formula	symmetry	case	method	surface formation energy [J m-2]
Cs2Sc4O7	Cmc21	(010) slab	r²SCAN+rVV10	1.0
Zr3Nb2Ga3C	P63/mcm	(10-10) slab	DFT (r2SCAN)	1.9